We ran r²SCAN on RuAlSi (space group P-1) and found that its interband part of Im ε(ω) at a photon energy of 0.5 eV is 0.09, its interband part of Im ε(ω) at a photon energy of 0.75 eV is 4.9, its interband part of Im ε(ω) at a photon energy of 1 eV is 5.0, its interband part of Im ε(ω) at a photon energy of 1.25 eV is 7.4, its interband part of Im ε(ω) at a photon energy of 1.5 eV is 12 and its interband part of Im ε(ω) at a photon energy of 2 eV is 11. When ScPt₂In₂ (space group Pmmn) is calculated with r²SCAN, the occupation n_5p per In atom is 2.1 and the centre of gravity of the occupied In 5p states with respect to the Fermi energy is -3.28 eV.